With r2SCAN, we obtain for Mo_Ni at the CSL interface between NiAl(110) and bcc Ta(110) (substituting on the most compressed Ni site, one solute atom per 0.70 nm², matched at 2:3 surface cells, rotated by 0°, Ta strained by 0.1% and 0.1%) (remark: not checked against measurements; an idealized interface, with no sites tried inside the Ta) a segregation energy from substitutional solution in the NiAl bulk (negative when the solute is bound) of 0.01 eV.

Calculations on SiMe4 adsorbed on GaN(0001), with NH2 on three in four of the top Ga atoms and NH3 on the rest (coverage 0.95 per nm², intact) with r2SCAN+rVV10 (remark: the slab has an unscreened polarization field) yield a Bader net charge on the adsorbed molecule or its fragments of -0.02 e and a change in vacuum level on adsorption of 0.03 eV.

Calculations on volume diffusion of carbon in iridium with r2SCAN (remark: this method missed its lab check) yield a Q (formation + migration) of 1.55 eV.

Calculations on the product complex of the gas-phase reaction Ru(dmpd)2 + Si(NH2)4 → Ru(dmpd)(NH2) + Si(NH2)3(CH(C(CH2)(CH3))2) (singlet; second reactant: a molecular model of an amino group; surface modeled: silicon nitride; dmpd: 2,4-dimethylpentadienyl) with ωB97X-D3(BJ) yield a length of the Ru–C bond that is cleaved in the reaction of 4.49 Å, a Ru-C MBO (bond broken on reaction) of 0.00, a length of the Si–N bond that is cleaved in the reaction of 3.44 Å, a Si-N MBO (bond broken on reaction) of 0.00, a Ru-N bond distance (bond that forms during the reaction) of 2.09 Å and a ruthenium-nitrogen bond order from Mayer analysis for the bond that the reaction forms of 0.74.

Calculations on the aqueous cleavage of the Si-O bond of Si(OSiH3)2(O⁻)-OSiH3 (a cluster model of SiO2 in an alkali) by water (helped by H3PO4) (3 further explicit waters, etchant at 1 mol/L, associative path) with ωB97M-V/SMD//B3LYP-D4 (remark: this method missed its lab check) yield a ΔG$_{RC}$ relative to isolated reactants (T = 25 °C) of -50.4 kJ/mol, a Gibbs energy change from the separated reactants to the first intermediate (adduct) at 25 °C of 1.4 kJ/mol, a free energy of the hydrogen-transfer transition state TS2 with respect to the isolated reactants at 25 °C of 3.9 kJ/mol, a G$_{rel}$ of intermediate 2 (adduct, 25 °C, reference: reactants at infinite separation) of -3.1 kJ/mol, a Gibbs energy of the third reaction intermediate (adduct) minus the summed Gibbs energies of the individual reactants at 25 °C of 0.5 kJ/mol and a free energy of the Si–O bond-breaking transition state TS4 relative to the isolated reactants at 25 °C of 3.3 kJ/mol.

With PBEsol ΔSCF on r2SCAN+rVV10 geometries, we obtain for an O atom (bonded to C and Si; one of 2 alike) of intact adsorbed Si(OEt)4 on adsorbate-free β-Si$_{3}$N$_{4}$(0001) (coverage 0.67 per nm²) (remark: not checked against measurements; the surface is metastable, as it has a lower form; partly dissociated, with a bond stretched by over 18%) a ΔBE(O 1s) vs. O bonded to C and Si in TEOS(g) of 0.23 eV.

Calculations on the reaction HCl(g) → HCl(surface, split or whole) on α-quartz SiO2(10-10) with 7.6 vicinal silanols per nm², after adsorbing 3.1 HCl per nm² (1.31 nm² cell) with HSE06//r2SCAN+rVV10 (remark: not checked against measurements) yield an integral reaction energy at this coverage, averaged from zero coverage of -0.20 eV and a mean reaction energy between 1.5 nm⁻² and this coverage of -0.20 eV.

Calculations on interstitial N in 3C-SiC (F-43m) (net spin 0 μB at charge +1 and 1 μB at charge 0) with DD-r2SCAN (remark: the spin is unsure; a lower electronic state was found; such values missed their lab check) yield a 0 K emission peak width (FWHM) for capture of a CBM electron by the +1 charge state of 0.49 eV and a free-to-bound emission linewidth at 0 K (hole capture in charge state 0) of 0.43 eV.

With DLPNO-CCSD(T)/CBS//B3LYP-D4 plus ωB97M-V/SMD solvation, we obtain for the aqueous In–As oxidation reaction between H$_{2}$O$_{2}$ and the In(OH)$_{2}$(H$_{2}$O)–AsH$_{2}$ molecular cluster model of InAs (3 further explicit waters, etchant at 1 mol/L, multistep oxidation) (remark: this method missed its lab check; the change with temperature is unreliable; the metal has fewer neighbors than in many solids, so may react far more easily than its film; the metal may hold too few waters; ωB97M-V's barriers on metals are below measured ones) a per-bond log10 TST rate (rate in s⁻¹) for 1 M etchant at T = 80 °C of -1.8.

With harmonic transition-state theory on optB88-vdW//rev-vdW-DF2, we obtain for the reaction SiH(CH3)3* → Si(CH3)3* + H* on Ru(0001) precovered with 5.9 Cl per nm² (1.02 nm² cell) (remark: the same calculation in rev-vdW-DF2 missed its lab check on clean surfaces' barriers; may be too fast, as any rise to the separated fragments isn't counted) a lg(k$_{fwd}$/s⁻¹) at 200 °C of 8.4, a lg(k$_{fwd}$/s⁻¹) at 300 °C of 9.0 and a lg(k$_{fwd}$/s⁻¹) at 400 °C of 9.4.

With r2SCAN+rVV10, we obtain for the reaction O-H* + NbF5 → O-NbF4* + HF (first ligand exchange) on hydroxylated α-Al$_{2}$O$_{3}$(0001) with 15.3 bridging OH per nm² (1.37 nm² cell) a d_Nb–O (newly formed bond, final state) of 1.91 Å.

With optB86b-vdW on r2SCAN geometries, we obtain for Nb migration by the vacancy mechanism in V2AlC (P63/mmc) (on Al's site, paired with a vacancy of Al) (remark: not checked against measurements; activation energies built on it missed their lab check) an E$_{m}$ in the (001) plane of 1.05 eV and a highest saddle-point energy for solute jumps, relative to the most stable solute–vacancy pair of 1.05 eV.